Within PET-OMat-S (machine-learned potential), PtCo3Ni (R3m) is found to have a formation energy of 0.03 eV per atom.
Zn₄MnSe₄Te (I4̄) was studied in r²SCAN+rVV10, where its formation energy equals -0.77 eV per atom.
Within DFT (PBEsol), Sr₂Au₆In (Fm3̄m) is found to have a formation energy of -0.47 eV per atom.
Within PET-MAD-S 1.6+D3(BJ) (machine-learned potential), C26H12F6P2S4 (P-1) is found to have a formation energy of -0.24 eV per atom.
Nb₅Sb (Cmmm) was studied in PET-MAD-S 1.6 (machine-learned potential), where its formation energy equals -0.16 eV per atom.
Sr2BiSbO6 (R-3) was studied in MACE-MPA-0 (machine-learned potential), where its formation energy equals -2.21 eV per atom.
Co6PtGe4 (P3m1) was studied in DFT (PBEsol), where its formation energy equals -0.13 eV per atom.
Within r2SCAN meta-GGA, scheelite hafnium germanate is found to have a formation energy of -2.90 eV per atom.
Sc₃NiGa₃Ge₂ (P6̄2m) was studied in HSE06 hybrid DFT, where its formation energy equals -0.75 eV per atom.
Within MACE-MPA-0 (machine-learned potential), CsHg (Pm3̄m) is found to have a formation energy of -0.20 eV per atom.
Within SG4, Mg₃Cd₂ZnSe₆ (P3m1) is found to have a formation energy of -0.84 eV per atom.
Within r2SCAN meta-GGA, MgLaNi₂Ga₂ (P3̄m1) is found to have a formation energy of -0.51 eV per atom.